DFT results

crystal  symmetry  theory  remark  result
Ba2NiGe2P5  C2/m  r2SCAN  -  volume per atom 23.0 Å3/atom
Li2Mg2Rh2B  I4/mmm  r2SCAN  -  calculated density 4.09 g/cm3; energy of cohesion 3.60 eV/atom; N(E_F) 0.262 per eV per atom
Ni4Pd11CdSe2  P4/mmm  a learned potential, on a structure that the potential relaxed and DFT didn't  -  mean atomic volume of the structure optimised with a machine-learned potential and not with DFT 14.67 Å3/atom; MLFF formation energy E_form of the MLFF-optimised structure without DFT re-optimisation -0.163 eV/atom; MLIP energy above competing phases (MLIP-relaxed structure, no DFT relaxation) 40 meV per atom
ScAlNb2Te6  P21/c  r²SCAN+rVV10  the magnetic order is undecided  largest atom-resolved magnetic moment 0.10 μB; spontaneous magnetization 0.01 T; unsigned degree of spin polarisation at E_F 5 %; energy of the lowest non-ferromagnetic order relative to the ferromagnetic state 1 meV per magnetic atom